{"compound": "Mo2C(010) (Pbcn)/Ta2O5(110) (C2/c) interface", "method": "r2SCAN+rVV10", "remark": "this method failed a lab check: work of separation", "interface separation energy [J m⁻²]": 2.03}
{"compound": "Sr2ZnN2(110) (I4/mmm)/Ge(111) (Fd-3m) heterojunction, fit 3", "method": "r2SCAN+rVV10 with HSE06 band edges", "valence-band offset (Sr2ZnN2 minus Ge) [eV]": -1.34, "conduction-band offset (Sr2ZnN2 minus Ge) [eV]": -0.390}
{"compound": "Si1−xGex (x = 0.25)–Si1−xGex (x = 0.5) heterointerface on a (001) Si0.25Ge0.75 substrate", "method": "HSE06+SOC", "conduction-band offset (Si0.5Ge0.5 minus Si0.75Ge0.25) [eV]": 0.240, "valence-band offset (Si0.75Ge0.25 minus Si0.5Ge0.5) [eV]": -0.118, "computed band gap of Si0.75Ge0.25 [eV]": 0.704, "computed band gap of Si0.5Ge0.5 [eV]": 0.826}
{"compound": "NbRhSb", "space_group": "F-43m, no. 216", "method": "r2SCAN+rVV10", "density ρ [g/cm^3]": 8.97, "signed distance to the hull of all other phases (positive above) [meV/atom]": 156, "cohesive energy [eV/atom]": 5.56, "density of states at the Fermi level [per eV per atom]": 0.64}
{"compound": "ZrC(100) (Fm-3m) deposited on CaP(10-10) (P-62m)", "method": "r2SCAN+rVV10 with HSE06 band edges", "remark": "this method failed a lab check: a barrier's change between two metals on one substrate", "n-type barrier height [eV]": 0.663, "p-type barrier height [eV]": 0.364}
{"compound": "interface between Tl and AlP(001)", "method": "r²SCAN", "interfacial energy per unit area (γ_int) [J m⁻²]": 1.09}
{"compound": "I41/amd ZrSiO4(110) on P63/mmc LiO(10-12)", "method": "r2SCAN+rVV10 with HSE06 band edges", "valence-band offset (ZrSiO4 minus LiO) [eV]": -1.32, "conduction-band offset (ZrSiO4 minus LiO) [eV]": 0.805}
{"compound": "AlGa3N4(010) (Cm) [wurtzite (11-20)]/Ba2MgWO6(111) (Fm-3m) heterojunction", "method": "r2SCAN+rVV10 with HSE06 band edges", "valence-band offset (AlGa3N4 minus Ba2MgWO6) [eV]": 1.20, "conduction-band offset (AlGa3N4 minus Ba2MgWO6) [eV]": 0.642}
{"compound": "CsO(010) (Immm)/KInTe2(100) (I4/mcm) heterojunction", "method": "r2SCAN+rVV10 with HSE06 band edges", "valence-band offset (CsO minus KInTe2) [eV]": 0.845, "conduction-band offset (CsO minus KInTe2) [eV]": 2.46}
{"compound": "Al0.4375Ga0.5625As/MgS0.5625Se0.4375 on In0.6875Al0.3125P(110)", "method": "HSE06+SOC", "valence-band offset (Al0.4375Ga0.5625As minus MgS0.5625Se0.4375) [eV]": 2.15, "computed band gap of Al0.4375Ga0.5625As [eV]": 1.59, "computed band gap of MgS0.5625Se0.4375 [eV]": 3.90}
{"compound": "Ga2GeO5", "space_group": "Pnnm", "method": "HSE06", "computed Eg [eV]": 4.48}
{"compound": "Fm-3m PbS(100) on F-43m AlAs(110)", "method": "r2SCAN+rVV10 with HSE06 band edges", "valence-band offset (PbS minus AlAs) [eV]": -0.0789, "conduction-band offset (PbS minus AlAs) [eV]": -1.62}
{"compound": "HgF2(100) (Fm-3m)/AlSb(100) (F-43m) interface", "method": "r2SCAN+rVV10", "shortest film–substrate distance [Å]": 1.70}
{"compound": "GaZr (110) surface", "space_group": "I41/amd, no. 141", "method": "r²SCAN", "γ_surf [J m⁻²]": 1.75}
{"compound": "Pt(111)/monolayer Bi2Te3 junction", "method": "r2SCAN+rVV10 with HSE06 band edges", "remark": "this method failed a lab check: a barrier's change between two contacts, against spectra", "p-type barrier height [eV]": 1.12}
{"compound": "SrSnO3(001) (Pnma)/BiInO3(100) (Pna21) interface", "method": "r2SCAN+rVV10", "interface separation energy [J m⁻²]": 2.57, "shortest film–substrate distance [Å]": 2.05, "interface dipole barrier [eV]": -0.343}
{"compound": "Cmc21 K2Se3(010) on Fd-3m Si(100)", "method": "r2SCAN+rVV10", "interface separation energy [J m⁻²]": 1.67, "shortest film–substrate distance [Å]": 2.22, "interface dipole barrier [eV]": -0.564}
{"compound": "Ag2BaS2(0001) (P-3m1)/SrTiO3(110) (Pm-3m) heterojunction", "method": "r2SCAN+rVV10 with HSE06 band edges", "valence-band offset (Ag2BaS2 minus SrTiO3) [eV]": 1.71, "conduction-band offset (Ag2BaS2 minus SrTiO3) [eV]": 0.365}
{"compound": "P21/c LaTaO4(100) on R-3c LaAlO3(10-14)", "method": "r2SCAN+rVV10 with HSE06 band edges", "valence-band offset (LaTaO4 minus LaAlO3) [eV]": -0.106, "conduction-band offset (LaTaO4 minus LaAlO3) [eV]": -0.351}
{"compound": "interface between Sb(0001) and SnO2(101) (rutile type)", "method": "r2SCAN+rVV10 with HSE06 band edges", "n-type barrier height [eV]": -0.111}
{"compound": "GaAs1−xSbx (x = 0.8125)–GaSb heterointerface on a (001) InAs substrate", "method": "HSE06+SOC", "conduction-band offset (GaSb minus GaAs0.1875Sb0.8125) [eV]": 0.245, "valence-band offset (GaAs0.1875Sb0.8125 minus GaSb) [eV]": -0.0565, "computed band gap of GaAs0.1875Sb0.8125 [eV]": 0.422, "computed band gap of GaSb [eV]": 0.610}
{"compound": "Sn(110) (I41/amd)/Ni3Si(111) (Pm-3m) interface", "method": "r2SCAN+rVV10", "interface separation energy [J m⁻²]": 2.60, "shortest film–substrate distance [Å]": 2.43, "work function of Sn minus that of Ni3Si [eV]": -0.682}
{"compound": "Ar(110) (Fm-3m)/GaN(11-20) (P63mc) heterojunction", "method": "r2SCAN+rVV10 with HSE06 band edges", "valence-band offset (Ar minus GaN) [eV]": -4.91, "conduction-band offset (Ar minus GaN) [eV]": 2.30}
{"compound": "Imma MgB7(001) on P63/mmc MoSe2(0001)", "method": "r2SCAN+rVV10 with HSE06 band edges", "valence-band offset (MgB7 minus MoSe2) [eV]": -0.0658, "conduction-band offset (MgB7 minus MoSe2) [eV]": 0.686}